First-principles data

| Compound | Space group | System | Functional | Remark | Result | experiment |
|---|---|---|---|---|---|---|
| trigonal CsLiTeCl6 | #149 | - | revPBE0 | - | calculated min. direct gap 4.669 eV | - |
| tetragonal PdNi2Al | #123 | - | v2-sregTM | - | DOS within ~0.2 eV of EF 0.675 states/eV per atom; Fermi velocity averaged over the Fermi surface 3.019 10⁵ m/s; electron spin polarization in an energy window around EF -62.66 %; largest local magnetic moment (spin contribution) 0.384 μB | - |
| cubic WSe3 | #221 | +0.8% biaxial strain in the (001) plane | DFT (PBEsol) | - | cell volume per atom 29.6 Å^3/atom | - |
| WPtGe | P4/nmm | - | SCAN+rVV10 | doubtful: it includes the strain energy of another functional's geometry | ΔHf -0.05 eV per atom | - |
| LaAg2Pt3 | Cmmm | - | MACE-MPA-0 (machine-learned potential) | without LO-TO splitting | highest-frequency Γ mode without LO–TO splitting 221 cm^-1 | - |
| trigonal RbHgScF6 | #149 | - | HISS+SOC | - | Debye characteristic temperature from elastic data 193.0 K | - |
| monoclinic Ba2SrCdS4 | #10 | - | evGW@r²SCAN | - | calculated min. direct gap 3.449 eV | - |
| HfSnS4 | P-3m1 | - | CAM-B3LYP | - | calculated band gap 4.65 eV | - |
| trigonal LaAuCdSb2 | #156 | - | DFT (PBEsol) | - | lowest optical-branch frequency at the BZ center (negative for an imaginary mode) 51.09 cm^-1 | - |
| orthorhombic V3PtB4 | #47 | - | PET-OMat-S (machine-learned potential) | - | Hill-averaged shear modulus GH 162.2 GPa; aggregate Young's modulus Y (VRH) 401.4 GPa; isotropic Poisson ratio (VRH) 0.237; polycrystalline longitudinal sound velocity 7.421 km s⁻¹; transverse acoustic velocity vT in polycrystalline form 4.355 km s⁻¹; Debye characteristic temperature from elastic data 678.8 K | - |
| orthorhombic TaRh2B4 | #71 | -1.5% uniaxial strain along [001] | DFT (PBEsol) | - | cell volume per atom 9.3 Å^3/atom | - |
| L12 Ni3Fe | Pm-3m | -2% uniaxial strain along [110] | DFT (r2SCAN) | - | DOS within ~0.2 eV of EF 0.586 states/eV per atom; Fermi velocity averaged over the Fermi surface 3.877 10⁵ m/s; electron spin polarization in an energy window around EF -55.49 %; largest local magnetic moment (spin contribution) 3.199 μB; elastic strain energy 4.420 meV atom⁻¹; longitudinal stress in uniaxial tension (+) or compression (−) -6.575 GPa | unstrained Fe0.25Ni0.75 (Pm-3m): ordered moment 3.1 μB (single crystal, for Fe, 300 K, atomically ordered, neutron scattering) |
| monoclinic CsRb5Au2Br4 | #12 | -0.5% biaxial strain in the (001) plane | DFT (PBEsol) | - | cell volume per atom 41.1 Å^3/atom | - |
| orthorhombic NbWSi | #69 | - | r²SCAN+SOC | - | cell volume per atom 15.3 Å^3/atom | - |
| trigonal Al6P2AsSb3 | #156 | - | hybrid DFT (HSE06) | - | calculated band gap 0.91 eV | - |
| Cd2STe | P3m1 | - | DFT (PBEsol) | - | C44 11.88 GPa; isotropic Poisson ratio (VRH) 0.366; polycrystalline longitudinal sound velocity 3.518 km s⁻¹; transverse acoustic velocity vT in polycrystalline form 1.616 km s⁻¹; Debye characteristic temperature from elastic data 175.8 K | - |
| monoclinic Zn2Sn2As3Sb | #5 | - | DFT (LDA) | - | cell volume per atom 26.3 Å^3/atom | - |
| rhombohedral ZnAlSbTe | #160 | - | DFT (LDA) | - | average electron effective mass 0.09 m_0 | - |
| tetragonal CuInSiTe4 | #82 | - | hybrid DFT (HSE06) | doubtful | average electron effective mass 0.25 m_0 | - |
| tetragonal CsRbPdH4 | #118 | - | DFT (r2SCAN) | - | average electron effective mass 1.06 m_0 | - |
| ZrHgSe2 | R-3m | - | DFT (r2SCAN) | - | cell volume per atom 28.5 Å^3/atom | - |
| tetragonal Pt4Ni6LiAu | #139 | on the lattice of Pt4Pd6LiAu | DFT (PBEsol) | - | total magnetic moment per atom 0.43 μB per atom | - |
| tetragonal CuIn3As2Se2 | #115 | - | DFT (r2SCAN) | without LO-TO splitting | highest-frequency Γ mode without LO–TO splitting 227 cm^-1 | - |
| tetragonal Tl2GeS | #122 | - | DFT (r2SCAN) | without LO-TO splitting | highest-frequency Γ mode without LO–TO splitting 210 cm^-1 | - |